First-principles data

1. ZrNiSi4 [P2/c]: AM05 density of states within about 0.4 eV of the Fermi level 0.433 states/eV per atom
2. SnGa4Te7 [P-3m1]: PBE+D3(BJ) density of states within about 0.4 eV of the Fermi level 0.433 states/eV per atom
3. AuGaSeTe [P3m1]: PBEsol+D3 density of states within about 0.4 eV of the Fermi level 0.453 states/eV per atom
4. Nb2TiVO8 [Pmmm], +1.5% biaxial strain in the (001) plane: GGA-PBEsol density of states within about 0.4 eV of the Fermi level 0.519 states/eV per atom, spin polarisation near the Fermi level 47.63 %, largest spin moment on one atom 1.444 μB, energy relative to the unstrained cell 7.397 meV/atom, mean in-plane stress, positive in tension 7.358 GPa